DFT results

rhombohedral Sc2CO (R-3m, No. 166) | HSE06 | theoretical least direct gap: 0.97 eV
tetragonal mercury platinum fluoride HgPtF4 (I4/mcm, No. 140) | HSE06 | theoretical least direct gap: 1.44 eV
orthorhombic ordered PdI2.5Br0.5 (Fdd2, No. 43) | HSE06 | theoretical least direct gap: 0.50 eV
orthorhombic rubidium lithium iron oxide Rb2LiFeO4 (Cmc2_1, No. 36) | PBE0 | theoretical least direct gap: 3.11 eV | density: 3.71 g/cm³
triclinic scandium tantalate (P-1, No. 2) | r²SCAN | theoretical least direct gap: 4.07 eV
tetragonal barium thorium selenide BaTh2Se5 (I4/mcm, No. 140) | HSE06+D3 | theoretical least direct gap: 1.36 eV | density: 7.74 g/cm³ | energy above competing phases: 50 meV/atom
rhombohedral lanthanum lutetium aluminum oxide La2LuAlO6 (R-3, No. 148) | HSE06 | theoretical least direct gap: 6.34 eV | density: 7.51 g/cm³
monoclinic mercury(I) sulfate (P2/c, No. 13) | HSE06 | theoretical least direct gap: 4.02 eV
monoclinic diborane(6) (C2/m, No. 12) | HSE06 | theoretical least direct gap: 6.50 eV
rhombohedral barium lanthanum bismuth oxide Ba2LaBiO6 (R-3, No. 148) | HSE06 | theoretical least direct gap: 3.99 eV | density: 7.07 g/cm³ | energy above competing phases: -71 meV/atom [experimental value: Ba2LaBiO6 (monoclinic double perovskite, C2/m): optical gap = 1.77 eV (powder, diffuse reflectance)]
rhombohedral potassium silver oxide K3AgO2 (R-3c, No. 167) | HSE06 | theoretical least direct gap: 3.57 eV
orthorhombic strontium gold tin selenide SrAu2SnSe4 (I222, No. 23) | HSEsol | theoretical least direct gap: 1.58 eV | density: 6.89 g/cm³
trigonal lithium indium selenide (P-3m1, No. 164) | HSEsol | theoretical least direct gap: 2.50 eV | density: 5.54 g/cm³ | energy above competing phases: 59 meV/atom [experimental value: LiInSe2 (orthorhombic, Pna21): band gap = 2.86 eV (direct), density = 4.47 g/cm³]
Sb2O3 (Iba2) | HSE06 | theoretical least direct gap: 3.22 eV [experimental value: Sb2O3 (orthorhombic, Pccn): optical gap = 3.3 eV]
RbKS (P-43m) | HSE06 | theoretical least direct gap: 3.08 eV
Na2ZnS2 (Ibam) | HSE06 | theoretical least direct gap: 3.63 eV